crystal & symmetry & system & theory & remark & result \\
\hline
AgFe$_2$SbTe$_4$ & Fmm2, #42 & - & PBEsol+DMFT & not the ground state & largest lasting moment of a d shell in the paramagnet 2.834 μB; largest instantaneous moment of a d shell 2.923 μB \\
FePt$_3$ & I4/mmm, #139 & - & PBEsol+DMFT & not the ground state & largest lasting moment of a d shell in the paramagnet 2.751 μB; largest instantaneous moment of a d shell 2.930 μB \\
FeNi$_4$Zn$_3$ & P4/mmm, #123 & - & PBEsol+DMFT & - & largest lasting moment of a d shell in the paramagnet 2.293 μB; largest instantaneous moment of a d shell 2.613 μB \\
Pd$_6$SbTe$_2$ & I4mm, #107 & -0.5% biaxial strain in the (001) plane & PBEsol+DMFT & - & largest lasting moment of a d shell in the paramagnet 0.025 μB; largest instantaneous moment of a d shell 0.719 μB; mass enhancement of the quasiparticles 1.039 \\